| Formula | Symmetry | Method | Ratio of absorption cross-section to particle volume for a small sphere suspended in water at wavelengths of 400 to 700 nm [μm²/μm³] | Ratio of absorption cross-section to particle volume for a small sphere suspended in water at wavelengths of 700 to 1350 nm [μm²/μm³] |
|---|---|---|---|---|
| Zr5CBi3 | P63/mcm, #193 | DFT (r2SCAN) | 14 | 4.9 |
| CsAlSi | P4/nmm, #129 | r2SCAN+rVV10 | 6.3 | 3.3 |
| YAu2Sn | P63/mmc, #194 | DFT (r2SCAN) | 15 | 7.6 |
| La8Mg | I4/mmm | DFT (r2SCAN) | 15 | 3.1 |
| MoPt2Ge2Si | Pmc21, #26 | DFT (r2SCAN) | 8.9 | 3.8 |
| TiNbMn | I4mm | DFT (r2SCAN) | 7.9 | 3.8 |
| Y4Rh3Zn | Pmmm, #47 | DFT (r2SCAN) | 24 | 5.6 |
| In3SnTe4 | I4/mmm, #139 | r2SCAN+rVV10 | 12 | 9.1 |
| Mn3Ni | Fm-3m, #225 | DFT (r2SCAN) | 12 | 9.8 |
| BaPd3Cu2 | P6/mmm, #191 | DFT (r2SCAN) | 16 | 3.6 |
| Pd3Al7 | Im-3m, #229 | DFT (r2SCAN) | 12 | 5.7 |
| Mg6CuGa | I4/mmm, #139 | DFT (r2SCAN) | 6.0 | 1.7 |
| HfZrBi | Pnma, #62 | DFT (r2SCAN) | 13 | 5.2 |
| Zr2RhAs | P21/m, #11 | DFT (r2SCAN) | 13 | 6.2 |
| BaAu2InSe4 | I222, #23 | r2SCAN+rVV10 | 6.8 | 6.4 |
| BaSn2 | P-3m1, #164 | DFT (r2SCAN) | 11 | 3.0 |